Formula; Symmetry; Theory; Result
C26H10N4S4; P-1, no. 2; r2SCAN+rVV10; "per-atom electron population of the occupied S(3p) states 3.8; VBM-referenced center of mass of the occupied S 3p partial DOS -3.85 eV"
La4BaS5; C2/m, no. 12; r2SCAN+rVV10; "ħω_p (intraband, unscreened) 4.24 eV; smallest principal value of unscreened ħω_p 3.67 eV; lowest plasmon energy 2.07 eV; width of the transparent window on the high-energy side of the plasmon 0.00 eV; plasmonic figure of merit −ε′/ε″ at 633 nm 0.65; solar absorptivity of the opaque material 44 %"
ZnTiF6·6H2O; R-3, no. 148; r2SCAN+rVV10; "mh (∥ ab) 8.0 m_0; effective mass of holes in the c direction 14 m_0"
HfSbTe; Immm, no. 71; r2SCAN+rVV10; "shortest Sb–Sb distance 2.80 Å; distance between the nearest hafnium and tellurium atoms 2.92 Å"
C20H18Fe3N4O18; P-1, no. 2; r2SCAN+rVV10; "C24 2.0 GPa; C25 3.4 GPa; C26 2.7 GPa; C34 -3.6 GPa; C35 5.4 GPa; C36 -1.1 GPa"
La8RuRh2Ir; P2/m; r2SCAN; "average Bader charge of La 1.05 e; average Bader charge of Ru -2.07 e; average Bader charge of Rh -2.03 e; average Bader charge of Ir -2.25 e"
TiTa5Mn4; P4/mmm; r2SCAN; "per-atom electron population of the occupied Ti(3d) states 2.9; DOS-weighted average of E − EF over occupied Ti 3d states -1.28 eV; per-atom electron population of the occupied Ta(5d) states 4.0; DOS-weighted average of E − EF over occupied Ta 5d states -2.56 eV; per-atom electron population of the occupied Mn(3d) states 6.0; DOS-weighted average of E − EF over occupied Mn 3d states -1.87 eV"
Cr2SrBaO8; R-3, no. 148; r2SCAN shifted to the HSE06 gap; "long-wavelength index of refraction 2.00; ion-clamped dielectric constant 3.98; refractive index at a wavelength of 589 nm 2.06; static electronic birefringence 0.014; refractive-index anisotropy at 589 nm 0.015; Abbe number 21"
Zn6La5Sr; Cmmm, no. 65; r2SCAN; "shear elastic modulus 24.8 GPa; E-modulus 63.0 GPa; Poisson's ratio 0.27; theoretical density 6.05 g/cm³; bulk modulus (K) 45.5 GPa; AU 0.53"
C18H14ClP; P-1, no. 2; r2SCAN + spin-orbit coupling; "VB spin splitting 0.00 meV; spin-splitting parameter α of the valence band 0.00 eV Å; SOC-induced conduction-band spin splitting 0.00 meV; conduction-band spin-splitting constant α 0.00 eV Å"
Ga4MnLa; Pmma, no. 51; r2SCAN; theoretical band gap 0.00 eV
PbWO6Se; P-1, no. 2; r2SCAN; "band gap pressure coefficient -80.5 meV/GPa; theoretical volumetric deformation potential of the energy gap 3.90 eV; theoretical aV (lowest direct gap) 4.10 eV; bulk modulus (K) 48.4 GPa"